We ran MACE-MPA-0 (machine-learned potential) on Al3BN2As2 (No. 156) and found that its lowest optical phonon at the zone centre (negative if imaginary) is 75.03 cm⁻¹.
We ran DFT-PBEsol on NaCuS (No. 187) and found that its formation energy is -0.67 eV per atom.